Simulation summary

compound, symmetry, case, method, result
Y₂ScN₃, P3̄m1, "temperature: 300, bands: hse06, carriers: electrons, doping: 19", "AMSET (r2SCAN's bands fitted to HSE06's, without spin-orbit coupling)", μn at 300 K from AMSET 554 cm² V⁻¹ s⁻¹; AMSET electron mobility along the second-best axis at 300 K 550 cm² V⁻¹ s⁻¹; fraction of electron scattering due to polar phonons in the pure crystal at 300 K 96 %; polar optical phonon scattering rate of electrons in the pure crystal at 300 K 12.2 per ps; electron mobility at n = 10¹⁹ cm⁻³ and 300 K (AMSET) 641 cm² V⁻¹ s⁻¹; n-type electrical conductivity from AMSET at a carrier density of 10¹⁹ cm⁻³ and T = 300 K 1028 S/cm
Cd₂Sn₂AsP₃, C2, -, "AMSET without the carriers' screening of phonons (r2SCAN's bands fitted to HSE06's, with spin-orbit coupling)", "μn at 300 K from AMSET 3559 cm² V⁻¹ s⁻¹; maximum n-type power factor at 300 K (AMSET) 7.4 μW/(cm K²); S (AMSET, ne = 10¹⁹ cm⁻³, T = 300 K) -60 uV/K; peak dimensionless figure of merit for electron carriers at 300 K with an assumed phonon thermal conductivity κph 0.19; AMSET electron mobility along the second-best axis at 300 K 3570 cm² V⁻¹ s⁻¹; polar optical phonon scattering rate of electrons in the pure crystal at 300 K 5.9 per ps"
Ba₃CeS₇, Imm2, -, "AMSET without the carriers' screening of phonons (r2SCAN's bands fitted to HSE06's, with spin-orbit coupling)", "μn at 300 K from AMSET 1 cm² V⁻¹ s⁻¹; maximum n-type power factor at 300 K (AMSET) 0.7 μW/(cm K²); S (AMSET, ne = 10¹⁹ cm⁻³, T = 300 K) -487 uV/K; peak dimensionless figure of merit for electron carriers at 300 K with an assumed phonon thermal conductivity κph 0.02; AMSET electron mobility along the second-best axis at 300 K 0.0 cm² V⁻¹ s⁻¹; polar optical phonon scattering rate of electrons in the pure crystal at 300 K 388.5 per ps"
SrZnO2, Pnma, "temperature: 300, carriers: electrons, doping: 19", AMSET in r2SCAN with spin-orbit coupling, "μn at 300 K from AMSET 93 cm² V⁻¹ s⁻¹; S (AMSET, ne = 10¹⁹ cm⁻³, T = 300 K) -139 uV/K; maximum n-type power factor at 300 K (AMSET) 3.3 μW/(cm K²)"
SrGa₂As₂, P2/m, "temperature: 300, bands: hse06, carriers: electrons, doping: 18", "AMSET without the carriers' screening of phonons (r2SCAN's bands fitted to HSE06's, with spin-orbit coupling)", "μn at 300 K from AMSET 651 cm² V⁻¹ s⁻¹; AMSET electron mobility along the second-best axis at 300 K 675 cm² V⁻¹ s⁻¹; fraction of electron scattering due to polar phonons in the pure crystal at 300 K 97 %; polar optical phonon scattering rate of electrons in the pure crystal at 300 K 17.0 per ps; electron mobility at n = 10¹⁸ cm⁻³ and 300 K (AMSET) 488 cm² V⁻¹ s⁻¹; n-type electrical conductivity σ (n = 10¹⁸ cm⁻³, T = 300 K, AMSET) 78 S/cm"